| Compound | Symmetry | Theory | Volume per atom [Å^3/atom] |
|---|---|---|---|
| trigonal AuCo₂CuSn₄ | P3̄m1, trigonal | r2SCAN meta-GGA | 18.4 |